First-principles data

Compound & Symmetry & Theory & Remark & Energy of mixing from Ta3W2Mo and Nb3W2Mo in the P4/mmm structure [meV/atom] \\
\hline
TaNb5W4Mo2 & I4mm & BLYP & doubtful: it includes the strain energy of another functional's geometry & -0.287 \\